DFT results

According to ωB97M-V/SMD//B3LYP-D4, the aqueous-phase oxidation of Ga(OH)₂(H₂O)-AsH₂ (a model cluster for GaAs) with Br₂ at the Ga-As bond (stepwise oxidation mechanism, 3 additional explicit waters, etchant concentration 1 mol/L) (remark: this method missed its lab check; includes the metal's uptake of water; the metal may hold too few waters) has an electronic energy of the reactant complex relative to the separated reactants of -63.4 kJ/mol, an electronic energy of the first intermediate relative to the separated reactants (with the bond whole and no new group other than water on the metal after the oxidant has split) of -209.3 kJ/mol, an electronic energy of the second intermediate relative to the separated reactants (with the bond whole and no new group other than water on the metal after the oxidant has split) of -235.0 kJ/mol, an electronic energy of the third transition state relative to the separated reactants (Ga-Br forms, Ga-As breaks and As-Br breaks) of -225.8 kJ/mol and an electronic energy of the product complex relative to the separated reactants of -311.8 kJ/mol.
According to ωB97M-V/SMD//B3LYP-D4, HO₂⁻-induced Ta–O scission in TaO(OH)₂-OTaO(OH)₂ (a cluster mimicking Ta₂O₅) in aqueous medium via a pathway that preserves the reagent's O–O bond (microsolvated by 3 extra waters, 1 mol/L etchant, metal binds the entering ligand first) (remark: this method missed its lab check; includes the metal's uptake of water; the metal may hold too few waters; forms with a further bridge, which can be much lower, were left out) has an electronic energy of the reactant complex relative to the separated reactants of -169.3 kJ/mol, an electronic energy of the first transition state relative to the separated reactants (Ta-O forms) of -172.8 kJ/mol, an electronic energy of the first intermediate relative to the separated reactants (with the bond whole and a new group other than water on the metal) of -200.1 kJ/mol, an electronic energy of the second transition state relative to the separated reactants (H transfer) of -187.8 kJ/mol, an electronic energy of the second intermediate relative to the separated reactants (with the bond whole and a new group other than water on the metal) of -188.1 kJ/mol and an electronic energy of the third transition state relative to the separated reactants (Ta-O forms and 2 H transfers) of -179.2 kJ/mol.
At the ωB97M-V/SMD//B3LYP-D4 level, the aqueous cleavage of the Si-N bond of Si(OPO(OH)2)(OH)2-NHSiH3 (a cluster model of nitride in phosphoric acid) by water (helped by H3PO4) (associative attack at 1 molar etchant, with 3 more water molecules included explicitly) (remark: this method missed its lab check) shows an electronic energy of the reactant complex relative to the separated reactants of -72.1 kJ/mol, an electronic energy of the first transition state relative to the separated reactants (Si-O forms) of -63.5 kJ/mol, an electronic energy of the first intermediate relative to the separated reactants (adduct) of -88.9 kJ/mol, an electronic energy of the second transition state relative to the separated reactants (H transfer) of -81.3 kJ/mol, an electronic energy of the second intermediate relative to the separated reactants (adduct) of -85.9 kJ/mol and an electronic energy of the third transition state relative to the separated reactants (Si-N breaks) of -71.0 kJ/mol.
At the ωB97M-V/SMD//B3LYP-D4 level, the aqueous cleavage of the Si-Si bond of Si(OSiH3)(SiH3)(OH)-SiH3 (a cluster model of silicon with oxygen) by F⁻ (3 further explicit waters, etchant at 1 mol/L, associative path) (remark: this method missed its lab check) shows an electronic energy of the reactant complex relative to the separated reactants of -49.1 kJ/mol, an electronic energy of the first transition state relative to the separated reactants (Si-F forms) of -25.1 kJ/mol, an electronic energy of the intermediate relative to the separated reactants (adduct) of -54.9 kJ/mol, an electronic energy of the second transition state relative to the separated reactants (Si-Si breaks and H transfer) of -26.5 kJ/mol and an electronic energy of the product complex relative to the separated reactants of -151.4 kJ/mol.
At the ωB97M-V/SMD//B3LYP-D4 level, HF-induced Si-Br cleavage in Si(SiH₃)₃-Br (halogen-etched Si cluster model, aqueous) (no further explicit waters, etchant at 1 mol/L, direct path with no adduct) (remark: this method missed its lab check) shows an electronic energy of the reactant complex relative to the separated reactants of -4.5 kJ/mol, an electronic energy of the transition state relative to the separated reactants (Si-F forms, Si-Br breaks and H transfer) of 116.4 kJ/mol and an electronic energy of the product complex relative to the separated reactants of -6.2 kJ/mol.
According to ωB97M-V/SMD//B3LYP-D4, the aqueous cleavage of the V-O bond of VO(OH)2-OVO(OH)2 (a cluster model of V2O5) by OH⁻ (3 further explicit waters, etchant at 1 mol/L, hydrolysis) (remark: this method missed its lab check; includes the metal's uptake of water; the metal may hold too few waters; forms with a further bridge, which can be much lower, were left out) has an electronic energy of the reactant complex relative to the separated reactants of -160.1 kJ/mol, an electronic energy of the transition state relative to the separated reactants (V-O breaks) of -108.9 kJ/mol and an electronic energy of the product complex relative to the separated reactants of -125.2 kJ/mol.
At the ωB97M-V/SMD//B3LYP-D4 level, the aqueous cleavage of the Mo-O bond of MoO2(OH)-OMoO2OH (a cluster model of MoO3) by Cl⁻ (3 further explicit waters, etchant at 1 mol/L, a path on which the metal first binds the new group) (remark: this method missed its lab check; includes the metal's uptake of water; the metal may hold too few waters; forms with a further bridge, which can be much lower, were left out) shows an electronic energy of the reactant complex relative to the separated reactants of -82.6 kJ/mol, an electronic energy of the first transition state relative to the separated reactants (Mo-Cl forms) of -52.9 kJ/mol, an electronic energy of the intermediate relative to the separated reactants (with the bond whole and a new group other than water on the metal) of -67.2 kJ/mol and an electronic energy of the product complex relative to the separated reactants of -58.7 kJ/mol.
According to ωB97M-V/SMD//B3LYP-D4, the aqueous cleavage of the Si-O bond of Si(OSiH3)2Cl-OSiH3 (a cluster model of SiO2) by water (3 further explicit waters, in pure water, associative path) (remark: this method missed its lab check) has an electronic energy of the reactant complex relative to the separated reactants of -26.5 kJ/mol, an electronic energy of the first transition state relative to the separated reactants (Si-O forms) of -12.0 kJ/mol, an electronic energy of the first intermediate relative to the separated reactants (adduct) of -24.2 kJ/mol, an electronic energy of the second transition state relative to the separated reactants (H transfer) of 6.9 kJ/mol, an electronic energy of the second intermediate relative to the separated reactants (adduct) of -5.7 kJ/mol and an electronic energy of the third transition state relative to the separated reactants (H transfer) of -1.4 kJ/mol.
According to ωB97M-V/SMD//B3LYP-D4, the aqueous cleavage of the Si-N bond of Si(SiH3)(NH2)2-NHSiH3 (a cluster model of silicon-rich nitride) by OH⁻ (associative attack at 1 molar etchant, with 3 more water molecules included explicitly) (remark: this method missed its lab check) has an electronic energy of the reactant complex relative to the separated reactants of -35.1 kJ/mol, an electronic energy of the first transition state relative to the separated reactants (Si-O forms) of -25.8 kJ/mol, an electronic energy of the intermediate relative to the separated reactants (adduct) of -62.1 kJ/mol, an electronic energy of the second transition state relative to the separated reactants (Si-N breaks and H transfer) of -24.2 kJ/mol and an electronic energy of the product complex relative to the separated reactants of -90.2 kJ/mol.
At the ωB97M-V/SMD//B3LYP-D4 level, germanium–fluorine bond rupture by water in [GeF₄–F]⁻(aq) (microsolvated by 3 additional waters, in pure water, associative channel) (remark: this method missed its lab check) shows an electronic energy of the reactant complex relative to the separated reactants of -25.6 kJ/mol, an electronic energy of the first transition state relative to the separated reactants (Ge-O forms) of -17.2 kJ/mol, an electronic energy of the first intermediate relative to the separated reactants (adduct) of -78.5 kJ/mol, an electronic energy of the second transition state relative to the separated reactants (H transfer) of -65.3 kJ/mol, an electronic energy of the second intermediate relative to the separated reactants (adduct) of -64.0 kJ/mol and an electronic energy of the third transition state relative to the separated reactants (Ge-F breaks and H transfer) of -13.8 kJ/mol.
According to ωB97M-V/SMD//B3LYP-D4, the wet chemical oxidation of the Ge-Si bond in SiGe (cluster model Ge(SiH₃)(OH)₂-SiH₃) by HO₂⁻ in water (stepwise oxidation mechanism, 2 additional explicit waters, etchant concentration 1 mol/L) (remark: this method missed its lab check) has an electronic energy of the reactant complex relative to the separated reactants of -50.3 kJ/mol, an electronic energy of the first transition state relative to the separated reactants (Ge-O forms) of -43.8 kJ/mol, an electronic energy of the first intermediate relative to the separated reactants (adduct) of -55.4 kJ/mol, an electronic energy of the second transition state relative to the separated reactants (Si-O forms and Ge-O breaks) of -45.0 kJ/mol, an electronic energy of the second intermediate relative to the separated reactants (with the bond whole) of -66.9 kJ/mol and an electronic energy of the third transition state relative to the separated reactants (Ge-Si breaks) of -48.2 kJ/mol.
At the ωB97M-V/SMD//B3LYP-D4 level, the oxidative attack of CH3C(O)OOH on the Si–H bond of the SiGe model cluster SiH(GeH₃)₂-H in aqueous solution (3 additional explicit water molecules, 1 M etchant, single-step oxidation) (remark: this method missed its lab check) shows an electronic energy of the reactant complex relative to the separated reactants of -30.1 kJ/mol and an electronic energy of the product complex relative to the separated reactants of -453.1 kJ/mol.
At the ωB97M-V/SMD//B3LYP-D4 level, the Si-N bond-breaking reaction in wet etching of silicon nitride by aqueous H₃PO₄ plus H₃O⁺ (cluster model Si(OH)₃-N(SiH₃)₂) (reactants plus 3 explicit H2O, preformed etchant complex conc. 1 M, associative mechanism) (remark: this method missed its lab check) shows an electronic energy of the reactant complex relative to the separated reactants of -49.4 kJ/mol, an electronic energy of the first transition state relative to the separated reactants (Si-O forms) of -18.6 kJ/mol, an electronic energy of the intermediate relative to the separated reactants (adduct) of -45.7 kJ/mol, an electronic energy of the second transition state relative to the separated reactants (Si-N breaks) of -43.3 kJ/mol and an electronic energy of the product complex relative to the separated reactants of -85.1 kJ/mol.
According to ωB97M-V/SMD//B3LYP-D4, the aqueous cleavage of the Si-H bond of Si(OSiH3)3-H (a cluster model of silicon's native oxide) by water (helped by HF) (associative attack at 1 molar etchant, with 3 more water molecules included explicitly) (remark: this method missed its lab check) has an electronic energy of the reactant complex relative to the separated reactants of -29.4 kJ/mol, an electronic energy of the first transition state relative to the separated reactants (Si-O forms and 2 H transfers) of 32.0 kJ/mol, an electronic energy of the intermediate relative to the separated reactants (adduct) of 16.6 kJ/mol, an electronic energy of the second transition state relative to the separated reactants (Si-H breaks and 2 H transfers) of 49.0 kJ/mol and an electronic energy of the product complex relative to the separated reactants of -95.0 kJ/mol.
According to ωB97M-V/SMD//B3LYP-D4, Si–N bond cleavage in the silicon oxynitride cluster model Si(OSiH₃)₂(NH₂)-NHSiH₃ by HF in aqueous solution (associative attack at 1 molar etchant, with 3 more water molecules included explicitly) (remark: this method missed its lab check) has an electronic energy of the reactant complex relative to the separated reactants of -46.3 kJ/mol, an electronic energy of the first transition state relative to the separated reactants (Si-F forms) of -46.9 kJ/mol, an electronic energy of the first intermediate relative to the separated reactants (adduct) of -110.7 kJ/mol, an electronic energy of the second transition state relative to the separated reactants (Si-O forms) of -66.8 kJ/mol, an electronic energy of the second intermediate relative to the separated reactants (adduct) of -78.5 kJ/mol and an electronic energy of the third transition state relative to the separated reactants (2 H transfers) of -42.5 kJ/mol.
According to ωB97M-V/SMD//B3LYP-D4, the aqueous cleavage of the Si-Si bond of SiH2(OH)-Si(OH)3 (a cluster model of silicon) by water (3 further explicit waters, in pure water, associative path) (remark: this method missed its lab check) has an electronic energy of the reactant complex relative to the separated reactants of -51.5 kJ/mol, an electronic energy of the first transition state relative to the separated reactants (Si-O forms and H transfer) of 27.4 kJ/mol, an electronic energy of the first intermediate relative to the separated reactants (adduct) of 24.9 kJ/mol, an electronic energy of the second transition state relative to the separated reactants (Si-Si breaks) of 51.6 kJ/mol, an electronic energy of the second intermediate relative to the separated reactants (with the bond broken and a new group on the center) of 12.7 kJ/mol and an electronic energy of the third transition state relative to the separated reactants (3 H transfers) of 35.7 kJ/mol.
At the ωB97M-V/SMD//B3LYP-D4 level, the aqueous cleavage of the Si-Si bond of Si(OSiH3)2(SiH3)-SiH3 (a cluster model of silicon under its native oxide) by F⁻ (associative attack at 1 molar etchant, with 3 more water molecules included explicitly) (remark: this method missed its lab check) shows an electronic energy of the reactant complex relative to the separated reactants of -51.1 kJ/mol, an electronic energy of the first intermediate relative to the separated reactants (adduct) of -56.4 kJ/mol, an electronic energy of the second transition state relative to the separated reactants (Si-Si breaks) of -26.7 kJ/mol, an electronic energy of the second intermediate relative to the separated reactants (with the bond broken and a new group on the center) of -33.6 kJ/mol, an electronic energy of the third transition state relative to the separated reactants (H transfer) of 6.3 kJ/mol and an electronic energy of the product complex relative to the separated reactants of -168.7 kJ/mol.
According to ωB97M-V/SMD//B3LYP-D4, the aqueous cleavage of the Ge-Cl bond of Ge(OH)3-Cl by HF with H3O⁺ (reactants plus 3 explicit H2O, preformed etchant complex conc. 1 M, associative mechanism) (remark: this method missed its lab check) has an electronic energy of the reactant complex relative to the separated reactants of -44.6 kJ/mol, an electronic energy of the first transition state relative to the separated reactants (Ge-F forms and H transfer) of -36.4 kJ/mol, an electronic energy of the intermediate relative to the separated reactants (adduct) of -67.0 kJ/mol, an electronic energy of the second transition state relative to the separated reactants (Ge-Cl breaks) of -38.3 kJ/mol and an electronic energy of the product complex relative to the separated reactants of -46.9 kJ/mol.
At the ωB97M-V/SMD//B3LYP-D4 level, the aqueous cleavage of the Si-O bond of Si(OH)3-OSO2OH (a cluster model of SiO2 in sulfuric acid) by H3PO4 (associative attack at 1 molar etchant, with 3 more water molecules included explicitly) (remark: this method missed its lab check) shows an electronic energy of the reactant complex relative to the separated reactants of -97.8 kJ/mol, an electronic energy of the first transition state relative to the separated reactants (Si-O forms) of -62.9 kJ/mol, an electronic energy of the intermediate relative to the separated reactants (adduct) of -62.4 kJ/mol, an electronic energy of the second transition state relative to the separated reactants (Si-O breaks and H transfer) of -60.9 kJ/mol and an electronic energy of the product complex relative to the separated reactants of -104.4 kJ/mol.
According to ωB97M-V/SMD//B3LYP-D4, the aqueous cleavage of the Si-Ge bond of Si(OSiH3)3-GeH3 (a cluster model of SiGe under its native oxide) by water (3 further explicit waters, in pure water, associative path) (remark: this method missed its lab check) has an electronic energy of the reactant complex relative to the separated reactants of -28.4 kJ/mol, an electronic energy of the first transition state relative to the separated reactants (Si-O forms) of 2.2 kJ/mol, an electronic energy of the first intermediate relative to the separated reactants (adduct) of -0.5 kJ/mol, an electronic energy of the second transition state relative to the separated reactants (Si-Ge breaks and H transfer) of 39.7 kJ/mol, an electronic energy of the second intermediate relative to the separated reactants (with the bond broken and a new group on the center) of 1.3 kJ/mol and an electronic energy of the third transition state relative to the separated reactants (H transfer) of 6.0 kJ/mol.
According to ωB97M-V/SMD//B3LYP-D4, the aqueous cleavage of the In-O bond of In(OH)2(H2O)-OZn(OH)(H2O)2 (a cluster model of an oxide of In, Ga, Zn or Sn, such as IGZO or ITO) by oxalic acid (3 further explicit waters, etchant at 1 mol/L, a path on which the metal first binds the new group) (remark: this method missed its lab check; includes the metal's uptake of water; the metal may hold too few waters; forms with a further bridge, which can be much lower, were left out) has an electronic energy of the reactant complex relative to the separated reactants of -155.2 kJ/mol, an electronic energy of the first transition state relative to the separated reactants (In-O forms) of -141.6 kJ/mol, an electronic energy of the first intermediate relative to the separated reactants (with the bond whole and a new group other than water on the metal) of -169.1 kJ/mol, an electronic energy of the second transition state relative to the separated reactants (In-O forms) of -140.4 kJ/mol, an electronic energy of the second intermediate relative to the separated reactants (with the bond whole and a new group other than water on the metal) of -188.3 kJ/mol and an electronic energy of the third transition state relative to the separated reactants (In-O breaks) of -134.2 kJ/mol.
At the ωB97M-V/SMD//B3LYP-D4 level, the Si-Ge bond-breaking step in wet etching of SiGe (modeled by the SiH(SiH₃)₂-GeH₃ cluster) by liquid water (adduct-free direct route in pure H₂O, 3 explicit waters in addition to the reactants) (remark: this method missed its lab check) shows an electronic energy of the reactant complex relative to the separated reactants of -21.9 kJ/mol, an electronic energy of the first transition state relative to the separated reactants (Si-O forms and Si-Ge breaks) of 95.2 kJ/mol, an electronic energy of the first intermediate relative to the separated reactants (with the bond broken and a new group on the center) of 89.5 kJ/mol, an electronic energy of the second transition state relative to the separated reactants (H transfer) of 88.8 kJ/mol, an electronic energy of the second intermediate relative to the separated reactants (with the bond broken and a new group on the center) of 70.6 kJ/mol and an electronic energy of the third transition state relative to the separated reactants (2 H transfers) of 87.3 kJ/mol.
At the ωB97M-V/SMD//B3LYP-D4 level, the aqueous cleavage of the Si-Ge bond of Si(SiH3)2(OH)-GeH3 (a cluster model of SiGe) by HF2⁻ (3 further explicit waters, etchant at 1 mol/L, associative path) (remark: this method missed its lab check) shows an electronic energy of the reactant complex relative to the separated reactants of -42.3 kJ/mol, an electronic energy of the first transition state relative to the separated reactants (Si-F forms and 2 H transfers) of -14.1 kJ/mol, an electronic energy of the first intermediate relative to the separated reactants (adduct) of -25.1 kJ/mol, an electronic energy of the second intermediate relative to the separated reactants (with the bond broken and a new group on the center) of -24.9 kJ/mol, an electronic energy of the third transition state relative to the separated reactants (H transfer) of -16.9 kJ/mol and an electronic energy of the product complex relative to the separated reactants of -133.8 kJ/mol.
At the ωB97M-V/SMD//B3LYP-D4 level, Si-N bond breaking in silicon nitride (modeled by the cluster Si(NH₂)₃-N(SiH₃)₂) by H2O with assistance from 1,2-ethanediamine in aqueous solution (associative attack at 1 molar etchant, with 3 more water molecules included explicitly) (remark: this method missed its lab check) shows an electronic energy of the reactant complex relative to the separated reactants of -42.4 kJ/mol, an electronic energy of the first transition state relative to the separated reactants (Si-O forms and H transfer) of -4.0 kJ/mol, an electronic energy of the first intermediate relative to the separated reactants (adduct) of -24.2 kJ/mol, an electronic energy of the second transition state relative to the separated reactants (H transfer) of -8.7 kJ/mol, an electronic energy of the second intermediate relative to the separated reactants (adduct) of -65.7 kJ/mol and an electronic energy of the third transition state relative to the separated reactants (Si-N breaks) of 15.5 kJ/mol.